## Cl adatom on the stepped Ru(10-15) surface, 1.0 chlorine atoms per square nanometre, energetically most favourable site
RPBE on rescaled rev-vdW-DF2 geometries results
remark: the same calculation in rev-vdW-DF2 missed its lab check on pure metals
energy of HCl(g) → adsorbed Cl + ½ H2(g), negative if exothermic: -1.60 eV